| Compound | Symmetry | Case | Theory | E_f [eV atom⁻¹] |
|---|---|---|---|---|
| Y3LuS4Te2 | #2 | P-1 order with 36% unlike pairs | r²SCAN | -2.16 |